Calculations on the reaction Ge-Se + HBr → Ge-Br + H-Se of one molecule with one Ge-Se bond in vitreous GeSe2 (single reaction site picked for a low TS: breaking bond 2.5 Å, first shell of attacked Ge 3 Se, first shell of leaving Se 2 Ge, angle at leaving atom 93°) with r2SCAN on r2SCAN+rVV10 geometries (remark: barely checked against measurements; a learned potential made the glass; probably about 0.2 eV too low, to judge by coupled cluster on molecules) yield a TS energy (relative to the isolated molecule and bare glass) of 0.47 eV and an Ea (from the molecule's lowest state next to the bond) of 0.62 eV.
Calculations on the reaction Sn-O + H2 → Sn-H + H-O of one molecule with one Sn-O bond in vitreous SnO2 (single 2.05 Å bond picked for low TS energy, attacked Sn 5-fold coordinated by O, leaving O 3-fold coordinated by Sn with its other bonds at 102° and 131° to this one) with rev-vdW-DF2 on r2SCAN+rVV10 geometries (remark: barely checked against measurements; a learned potential made the glass; other bonds change too; probably about 0.2 eV too low, to judge by coupled cluster on molecules; the search is unsure in glasses with a metal; reducing the cations instead may be far more favourable; the H passes by way of another atom; the attacked bond doesn't fully break) yield a TS energy (relative to the isolated molecule and bare glass) of 0.80 eV and an Ea (from the molecule's lowest state next to the bond) of 0.14 eV.
With r2SCAN+rVV10, we obtain for the reaction Si-O + HCl → Si-Cl + H-O of one molecule with one Si-O bond in amorphous SiO2 of low density (at one 1.62 Å bond picked for a low transition state, with the attacked Si bonded to 4 O, and the leaving O to 2 Si at an angle of 129° to the bond) (remark: barely checked against measurements; the glass is a bond-switching model; probably about 0.2 eV too low, to judge by coupled cluster on molecules; the attacked bond doesn't fully break) a TS energy (relative to the isolated molecule and bare glass) of 0.61 eV and an Ea (from the molecule's lowest state next to the bond) of 0.95 eV.
Calculations on the reaction B-O + CH3OH → B-OCH3 + H-O of one molecule with one B-O bond in B- and P-doped silica glass with B:P:Si = 3:2:14 (simulated as Si28B6P4O75) (one typical site, d(B–O) = 1.36 Å, ∠B–O–Si = 139°, attacked B coordination 3 O, leaving O coordination 1 B + 1 Si) with rev-vdW-DF2 on r2SCAN+rVV10 geometries (remark: barely checked against measurements; the glass is a bond-switching model; probably about 0.2 eV too low, to judge by coupled cluster on molecules) yield a TS energy (relative to the isolated molecule and bare glass) of 1.32 eV.
With HSE06-D3(BJ)//r2SCAN+rVV10, we obtain for the etch step Cl(g) → Cl (on the site's own Si), with the surface's Ge-Si parted (the first reaction of Cl• near the Si-Si back bond of (*Ge)(*Si)SiCl2; once the site has reacted with 1 Cl2) on Si0.5Ge0.5(100)-(2×1) with one Cl per dimer atom (periodic surface cell, 1.22 nm² in area) (remark: this method missed its lab check on barriers; another bond may react more easily; includes the strain of a crowded layer; one random arrangement of the alloy; semilocal DFT tends to lower or remove radicals' barriers; the etchant has already bound at the start; the saddle may be that of another motion; without the halogen atom's spin-orbit coupling) a saddle-point energy relative to the separated reactants of -0.82 eV.
Calculations on the reaction N2H4 → NHNH2* + H* (dissociative adsorption) on uncovered Ti(0001) surface (slab model with a 1.19 nm² lateral cell) with rev-vdW-DF2//r2SCAN+rVV10 (remark: r2SCAN+rVV10 missed its lab check on barriers; its electronic state is in doubt; r2SCAN+rVV10's magnetism here may be an artefact) yield a ΔETS with reactants at infinite separation as reference of -1.49 eV and an activation energy for the back reaction of 2.32 eV.
With PBE0-D3(BJ) on r2SCAN+rVV10 geometries, we obtain for the reaction Si-N + HBr → Si-Br + H-N of one molecule with one Si-N bond in amorphous Si4O5N2 (at one 1.75 Å bond picked for a low product, with the attacked Si bonded to 2 O and 2 N, and the leaving N to 3 Si at angles of 88° and 137° to the bond) (remark: barely checked against measurements; a learned potential made the glass; probably about 0.2 eV too low, to judge by coupled cluster on molecules) a TS energy (relative to the isolated molecule and bare glass) of 0.55 eV and an Ea (from the molecule's lowest state next to the bond) of 0.86 eV.
Calculations on the reaction Si-Si + H2S → Si-SH + H-Si of one molecule with one Si-Si bond in amorphous SiC:H with a hydrogen content of 42 at.% (simulation cell Si40C44H60) (avg. over 3 typical bond sites) with r2SCAN on r2SCAN+rVV10 geometries (remark: barely checked against measurements; the glass is a bond-switching model; probably about 0.2 eV too low, to judge by coupled cluster on molecules; many such bonds gave no path) yield a TS energy (relative to the isolated molecule and bare glass) of 3.05 eV and an Ea (from the molecule's lowest state next to the bond) of 1.80 eV.
Calculations on the reaction Ge-S + NH3 → Ge-NH2 + H-S of one molecule with one Ge-S bond in vitreous GeS2 (single reaction site picked for a low TS: breaking bond 2.15 Å, first shell of attacked Ge 3 S, first shell of leaving S 2 Ge, angle at leaving atom 105°) with rev-vdW-DF2 on r2SCAN+rVV10 geometries (remark: barely checked against measurements; a learned potential made the glass; probably about 0.2 eV too low, to judge by coupled cluster on molecules; the highest of 2 saddles) yield a TS energy (relative to the isolated molecule and bare glass) of -0.16 eV and an Ea (from the molecule's lowest state next to the bond) of 1.57 eV.
With PBE0-D3(BJ) on r2SCAN+rVV10 geometries, we obtain for the reaction La-O + H2 → La-H + H-O of one molecule with one La-O bond in vitreous LaAlO3 (single 2.4 Å bond chosen for low ETS, 7 O around the attacked La, 1 Al and 2 La around the leaving O, whose other bonds make 102° and 125° with this one) (remark: barely checked against measurements; a learned potential made the glass; probably about 0.2 eV too low, to judge by coupled cluster on molecules; the search is unsure in glasses with a metal) a TS energy (relative to the isolated molecule and bare glass) of 0.37 eV and an Ea (from the molecule's lowest state next to the bond) of 0.17 eV.
Calculations on the reaction Si-CH3 + HBr → Si-Br + CH4 of one molecule with one Si-CH3 bond in OSG (SiCOH) with one methyl group per Si atom (modeled as Si22C22O33H66) (one bond chosen as typical, d = 1.84 Å, attacked Si: O 1.63/1.63/1.63 Å, C 1.84 Å, leaving C: 3 H + 1 Si, at 111/111/111° to the bond) with rev-vdW-DF2 on r2SCAN+rVV10 geometries (remark: barely checked against measurements; the glass is a bond-switching model; probably about 0.2 eV too low, to judge by coupled cluster on molecules) yield a TS energy (relative to the isolated molecule and bare glass) of 1.63 eV and an Ea (from the molecule's lowest state next to the bond) of 1.69 eV.
With r2SCAN on r2SCAN+rVV10 geometries, we obtain for the reaction W-O + HCl → W-Cl + H-O of one molecule with one W-O bond in amorphous WO3 (mean over 3 typical bonds) (remark: barely checked against measurements; a learned potential made the glass; its cells are open ones, with large voids; probably about 0.2 eV too low, to judge by coupled cluster on molecules; the search is unsure in glasses with a metal; at some sites the attacked bond doesn't fully break) a TS energy (relative to the isolated molecule and bare glass) of 0.79 eV.
Calculations on the reaction Ge-Ge + H2S → Ge-SH + H-Ge of one molecule with one Ge-Ge bond in vitreous GeSe (for a typical Ge–Ge bond of 2.72 Å, with 2 Se and 1 Ge neighbors on the attacked atom and 2 Se and 2 Ge on the leaving atom, whose other bonds make angles of 114°, 115° and 127° with this bond) with r2SCAN on r2SCAN+rVV10 geometries (remark: barely checked against measurements; a learned potential made the glass; probably about 0.2 eV too low, to judge by coupled cluster on molecules; includes a lasting rearrangement of the glass) yield a TS energy (relative to the isolated molecule and bare glass) of 1.55 eV.
With HSE06-D3(BJ)//r2SCAN+rVV10, we obtain for the etch step Cl(g) → Cl (on its neighbour Si), with none of the surface's bonds parted (the first reaction of Cl• near the Si-Si back bond of (*Si)2SiF2; once the site has reacted with 1 F2) on Si(100)-(2×1) surface with every surface dimer terminated by one F per atom (periodic surface cell, 1.18 nm² in area) (remark: this method missed its lab check on barriers; a barrierless path may exist; a lower path may exist; another bond may react more easily; its electronic state is in doubt; semilocal DFT tends to lower or remove radicals' barriers; the etchant has already bound at the start; the path was followed in a higher electronic state; the saddle may be that of another motion; without the halogen atom's spin-orbit coupling) a saddle-point energy relative to the separated reactants of -1.03 eV.
Calculations on the reaction Ti-O + NH3 → Ti-NH2 + H-O of one molecule with one Ti-O bond in vitreous SrTiO3 (one typical site, d(Ti–O) = 1.83 Å, ∠Ti–O–X = 90°, 94° and 129° to this bond, attacked Ti coordination 5 O, leaving O coordination 2 Ti + 2 Sr) with PBE0-D3(BJ) on r2SCAN+rVV10 geometries (remark: barely checked against measurements; a learned potential made the glass; other bonds change too; probably about 0.2 eV too low, to judge by coupled cluster on molecules; the search is unsure in glasses with a metal; the attacked bond doesn't fully break) yield a TS energy (relative to the isolated molecule and bare glass) of 1.67 eV.
With HSE06-D3(BJ)//r2SCAN+rVV10, we obtain for the ligand transfer F* + SiHCl(CH3)2 → Cl* + SiHF(CH3)2, which hands Cl to a top Y atom (originally bonded to 3 O and 3 F) on fluorinated (111)-oriented slab of bixbyite Y2O3 with 3.1 × 10¹⁴ fluorine atoms per cm² (periodic surface cell, 1.94 nm² in area) (remark: r2SCAN+rVV10 missed its lab check on barriers) a saddle-point energy relative to the separated reactants of 0.23 eV and a reverse barrier from the adsorbed products of 1.56 eV.